DFT results

DFT (r2SCAN) run on orthorhombic Ca₅MgGa₆ (Immm) finished: reflectance (450 nm) = 60 %, reflectance (550 nm) = 63 %, reflectance (633 nm) = 70 %, reflectance (650 nm) = 71 %
DFT (r2SCAN) run on tetragonal Pt₆AuSn (P4/mmm) finished: reflectance (450 nm) = 58 %, reflectance (550 nm) = 65 %, reflectance (633 nm) = 64 %, reflectance (650 nm) = 64 %
DFT (r2SCAN) run on tetragonal CoRuAl₂ (P4/mmm) finished: reflectance (450 nm) = 39 %, reflectance (550 nm) = 46 %, reflectance (633 nm) = 50 %, reflectance (650 nm) = 51 %
DFT (r2SCAN) run on Ba2SrCaPd (P4/mmm) finished: reflectance (450 nm) = 35 %, reflectance (550 nm) = 57 %, reflectance (633 nm) = 61 %, reflectance (650 nm) = 60 %
DFT (r2SCAN) run on TiPt5Ga (P4/mmm) finished: reflectance (450 nm) = 68 %, reflectance (550 nm) = 64 %, reflectance (633 nm) = 59 %, reflectance (650 nm) = 60 %
DFT (r2SCAN) run on HfRhAl2 (Cmcm) finished: reflectance (450 nm) = 44 %, reflectance (550 nm) = 52 %, reflectance (633 nm) = 54 %, reflectance (650 nm) = 55 %
DFT (r2SCAN) run on Ta4W3Cr (P4/mmm) finished: reflectance (450 nm) = 50 %, reflectance (550 nm) = 48 %, reflectance (633 nm) = 52 %, reflectance (650 nm) = 53 %
DFT (r2SCAN) run on AuSn3P2 (I4/mmm) finished: reflectance (450 nm) = 74 %, reflectance (550 nm) = 69 %, reflectance (633 nm) = 73 %, reflectance (650 nm) = 73 %
DFT (r2SCAN) run on monoclinic Ba₂AgZn₆Al (C2/m) finished: reflectance (450 nm) = 56 %, reflectance (550 nm) = 61 %, reflectance (633 nm) = 69 %, reflectance (650 nm) = 70 %
DFT (r2SCAN) run on hexagonal Ti₂AlO (P6₃/mmc) finished: reflectance (450 nm) = 55 %, reflectance (550 nm) = 54 %, reflectance (633 nm) = 54 %, reflectance (650 nm) = 55 %
r²SCAN+rVV10 run on orthorhombic Sc₂InTe₄ (Cmcm) finished: reflectance (450 nm) = 45 %, reflectance (550 nm) = 44 %, reflectance (633 nm) = 41 %, reflectance (650 nm) = 41 %
DFT (r2SCAN) run on ZrTiPd2Cu2In2 (P-4m2) finished: reflectance (450 nm) = 39 %, reflectance (550 nm) = 42 %, reflectance (633 nm) = 44 %, reflectance (650 nm) = 46 %
DFT (r2SCAN) run on tetragonal Li₄NbO₄ (I4/m) finished: reflectance (450 nm) = 39 %, reflectance (550 nm) = 40 %, reflectance (633 nm) = 40 %, reflectance (650 nm) = 40 %
DFT (r2SCAN) run on MgPdAgGe (F-43m) finished: reflectance (450 nm) = 54 %, reflectance (550 nm) = 50 %, reflectance (633 nm) = 44 %, reflectance (650 nm) = 42 %
DFT (r2SCAN) run on orthorhombic SrPdAg₂In (Imm2) finished: reflectance (450 nm) = 56 %, reflectance (550 nm) = 68 %, reflectance (633 nm) = 75 %, reflectance (650 nm) = 76 %
DFT (r2SCAN) run on Lu5Ni19B6 (P6/mmm) finished: reflectance (450 nm) = 58 %, reflectance (550 nm) = 61 %, reflectance (633 nm) = 62 %, reflectance (650 nm) = 62 %